PBEsol+U gives HfZn6O8 (Fm-3m, #225) a harmonic average of the effective mass of holes over crystal directions of 0.882 m0, an arithmetic mean of the Voigt and Reuss shear moduli of 61.29 GPa, a VRH Young's modulus of 161.9 GPa, an elastic stiffness coefficient c11 of 209.6 GPa and an elastic stiffness coefficient c12 of 121.1 GPa.

r2SCAN predicts that ScZnCsF6 (P312, #149) (remark: doubtful) has a harmonic average of the effective mass of holes over crystal directions of 6.869 m0.

PBEsol gives BaLi2Se2 (P-3m1, #164) a harmonic average of the effective mass of holes over crystal directions of 0.533 m0, an arithmetic mean of the Voigt and Reuss shear moduli of 23.11 GPa, a VRH Young's modulus of 57.11 GPa, an elastic stiffness coefficient c11 of 60.51 GPa and an elastic stiffness coefficient c12 of 17.16 GPa.

PBEsol gives KLu2NbO6 (R3) (remark: doubtful) a harmonic average of the effective mass of holes over crystal directions of 2.418 m0.

BEEF-vdW predicts that AlKSe2 (R-3m, #166) has a harmonic average of the effective mass of holes over crystal directions of 0.580 m0, an arithmetic mean of the Voigt and Reuss shear moduli of 25.10 GPa, a VRH Young's modulus of 62.95 GPa, an elastic stiffness coefficient c11 of 79.46 GPa and an elastic stiffness coefficient c12 of 32.60 GPa.

rVV10 predicts that Cu2TeI5Br (P1) (remark: doubtful) has a harmonic average of the effective mass of holes over crystal directions of 0.524 m0.

PBEsol predicts that BaTiP2O8 (P-3m1) (remark: doubtful) has a harmonic average of the effective mass of holes over crystal directions of 2.836 m0.

MVS predicts that Al4N3P (P-43m, #215) has a harmonic average of the effective mass of holes over crystal directions of 0.630 m0.

PBEsol predicts that InSc2YN4 (I4/mmm, #139) (remark: doubtful: two programs disagree under PBEsol) has a harmonic average of the effective mass of holes over crystal directions of 0.430 m0.

PBEsol predicts that CaMg2Se2S (Imm2) has a harmonic average of the effective mass of holes over crystal directions of 0.421 m0, an arithmetic mean of the Voigt and Reuss shear moduli of 38.55 GPa, a VRH Young's modulus of 95.89 GPa, a highest Γ-point phonon frequency of the simulation cell of 265.5 cm⁻¹, an excess enthalpy over a mechanical mixture of Immm CaMg2S3 and Immm CaMg2Se3 of 8.918 meV per atom and a Poisson's ratio from the Hill-averaged bulk and shear moduli of 0.243.

OFR2 gives MoVF6 (R-3, #148) a harmonic average of the effective mass of holes over crystal directions of 3.595 m0 and a largest atomic spin magnetic moment of 2.481 μ_B.

PBEsol predicts that Cd2Ba2O2SeTe (P3m1, #156) has a harmonic average of the effective mass of holes over crystal directions of 0.341 m0, an arithmetic mean of the Voigt and Reuss shear moduli of 20.01 GPa, a VRH Young's modulus of 52.56 GPa, an elastic stiffness coefficient c11 of 84.21 GPa and an elastic stiffness coefficient c12 of 45.34 GPa.

r2SCAN predicts that MgGeSbAsO8 (Cm, #8) (remark: doubtful) has a harmonic average of the effective mass of holes over crystal directions of 1.714 m0.

PBEsol+D3(BJ)+SOC gives GaKPH (P3m1, #156) (remark: doubtful) a harmonic average of the effective mass of holes over crystal directions of 0.368 m0.

r2SCAN gives Cu2SiSe3 (Cmc21) a harmonic average of the effective mass of holes over crystal directions of 0.661 m0.

PBEsol gives MgBe2Zn2S5 (R3m) a harmonic average of the effective mass of holes over crystal directions of 0.516 m0, an arithmetic mean of the Voigt and Reuss shear moduli of 32.49 GPa, a VRH Young's modulus of 85.63 GPa, an elastic stiffness coefficient c11 of 127.4 GPa and an elastic stiffness coefficient c12 of 50.98 GPa.

PBEsol predicts that AgCs2I (R3m, #160) has a harmonic average of the effective mass of holes over crystal directions of 2.656 m0, an arithmetic mean of the Voigt and Reuss shear moduli of 3.16 GPa, a VRH Young's modulus of 8.37 GPa, an elastic stiffness coefficient c11 of 10.13 GPa and an elastic stiffness coefficient c12 of 6.01 GPa.

r2SCAN predicts that SnZnBeSiAs4 (I-4, #82) has a harmonic average of the effective mass of holes over crystal directions of 0.172 m0, a highest Γ-point phonon frequency of the simulation cell of 483.7 cm⁻¹ and an excess enthalpy over a mechanical mixture of I-4 Be2SnSiAs4 and I-4 Zn2SnSiAs4 of 19.11 meV per atom.

vdW-DF-cx predicts that Cs2LaBiS4 (P2/m) has a harmonic average of the effective mass of holes over crystal directions of 0.560 m0.

PBEsol predicts that GeHf2C3 (P3m1) has a harmonic average of the effective mass of holes over crystal directions of 1.423 m0, an arithmetic mean of the Voigt and Reuss shear moduli of 50.70 GPa, a VRH Young's modulus of 137.4 GPa, an elastic stiffness coefficient c11 of 246.4 GPa and an elastic stiffness coefficient c12 of 107.5 GPa.

r2SCAN predicts that ZrAu2Cl6 (P-3m1, #164) has a harmonic average of the effective mass of holes over crystal directions of 0.830 m0 and a highest Γ-point phonon frequency of the simulation cell of 349.9 cm⁻¹.

r²SCAN+rVV10 predicts that NaNCO (R3m, #160) (at 7.5 GPa) has a harmonic average of the effective mass of holes over crystal directions of 1.811 m0.

HSEsol gives LiK2F3 (C2/c, #15) (remark: doubtful) a harmonic average of the effective mass of holes over crystal directions of 2.476 m0.

PBEsol predicts that Ag2CdSiSe2S2 (Pc) (remark: doubtful) has a harmonic average of the effective mass of holes over crystal directions of 0.821 m0.

PBEsol predicts that Mg2AgGaS4 (I-42m) (remark: doubtful) has a harmonic average of the effective mass of holes over crystal directions of 2.041 m0.

rVV10 predicts that PtSeBr2 (P2_1/m, #11) has a harmonic average of the effective mass of holes over crystal directions of 0.860 m0, an arithmetic mean of the Voigt and Reuss shear moduli of 12.26 GPa, a VRH Young's modulus of 31.86 GPa and a Poisson's ratio from the Hill-averaged bulk and shear moduli of 0.299.

PBEsol gives BeCdSe2 (Cm, #8) a harmonic average of the effective mass of holes over crystal directions of 0.314 m0, an arithmetic mean of the Voigt and Reuss shear moduli of 27.75 GPa, a VRH Young's modulus of 72.58 GPa, a Poisson's ratio from the Hill-averaged bulk and shear moduli of 0.308 and a longitudinal sound speed in the polycrystalline material of 4.342 km s⁻¹.

WC predicts that Li2CuPS4 (I-4) has a harmonic average of the effective mass of holes over crystal directions of 1.111 m0 and a highest Γ-point phonon frequency of the simulation cell of 508.9 cm⁻¹.

BEEF-vdW gives SnHfGe2O8 (I-4, #82) (remark: doubtful) a harmonic average of the effective mass of holes over crystal directions of 1.219 m0.

optB88-vdW gives ordered WTe1.5Se0.5 (Cm, #8) a harmonic average of the effective mass of holes over crystal directions of 1.162 m0.

r2SCAN gives BiYMg2O6 (R3, #146) (remark: doubtful) a harmonic average of the effective mass of holes over crystal directions of 3.691 m0.

PBEsol predicts that HgSr2O3 (I4/mmm, #139) has a harmonic average of the effective mass of holes over crystal directions of 0.704 m0, an arithmetic mean of the Voigt and Reuss shear moduli of 47.27 GPa, a VRH Young's modulus of 122.1 GPa, an elastic stiffness coefficient c11 of 152.3 GPa, an elastic stiffness coefficient c12 of 64.91 GPa and an elastic stiffness coefficient c13 of 66.59 GPa.